{"formula": "Hf10C9", "sg": "C2/c", "xc": "DFT (r2SCAN)", "enthalpy of formation [eV per atom]": -1.06}
{"formula": "FrSeO2F", "sg": "P21/m, no. 11", "xc": "DFT (r2SCAN)", "enthalpy of formation [eV per atom]": -1.62}
{"formula": "Cd3SeS2", "sg": "Fdd2, no. 43", "xc": "r2SCAN+rVV10", "enthalpy of formation [eV per atom]": -0.76}
{"formula": "PtHoSi", "sg": "Pnma, no. 62", "xc": "DFT (r2SCAN)", "enthalpy of formation [eV per atom]": -1.31}
{"formula": "Ta2V3Cu", "sg": "P63/mmc", "xc": "DFT (r2SCAN)", "enthalpy of formation [eV per atom]": -0.04}
{"formula": "CaBa2B6O12", "sg": "R-3, no. 148", "xc": "DFT (r2SCAN)", "enthalpy of formation [eV per atom]": -2.92}
{"formula": "SnRbH3", "sg": "Pnma, no. 62", "xc": "DFT (r2SCAN)", "enthalpy of formation [eV per atom]": -0.14}
{"formula": "Au2ZnF12", "sg": "C2/c, no. 15", "xc": "DFT (r2SCAN)", "enthalpy of formation [eV per atom]": -1.34}
{"formula": "LaPdGaAl2", "sg": "Imm2", "xc": "DFT (r2SCAN)", "enthalpy of formation [eV per atom]": -0.74}
{"formula": "SnIn5Y2", "sg": "Pbam, no. 55", "xc": "DFT (r2SCAN)", "enthalpy of formation [eV per atom]": -0.51}
{"formula": "NbTe3", "sg": "Cmcm, no. 63", "xc": "r2SCAN+rVV10", "enthalpy of formation [eV per atom]": -0.38}
{"formula": "Ni2GeS3", "sg": "Cc, no. 9", "xc": "DFT (r2SCAN)", "enthalpy of formation [eV per atom]": -0.34}